DFT results

When GeBi2S2Te2 (space group Imm2) is calculated with PBEsol, the energy of formation is -0.13 eV per atom. When Cr6C5 (space group C2/m) is calculated with WC, the energy of formation is -0.09 eV per atom. We ran r2SCAN on Zn3S2Se (space group P3m1) and found that its volume is 20.6 Å³ per atom. When GaBP2 (space group P-4m2) is calculated with LDA, the theoretical band gap is 0.20 eV.